DFT results

When fluorine at an interstitial site (F_i) in Ru (ruthenium) (P63/mmc, No. 194) is calculated with r²SCAN (remark: not checked against measurements), the formation energy relative to that of F's most stable site is 1.27 eV.
When fluorine incorporated on the silicon sublattice (F_Si) in RuSi (ruthenium monosilicide) (Pm-3m, No. 221) is calculated with RPBE (remark: not checked against measurements; may not be converged with the cell's size), the formation energy relative to that of F's most stable site (extreme Ru-rich limit, where a native defect costs no energy) is 0.00 eV, the formation energy relative to that of F's most stable site (extreme Si-rich limit, where a native defect costs no energy) is 1.45 eV and the formation energy relative to that of F's most stable site (chemical potentials midway between their two extremes) is 0.21 eV.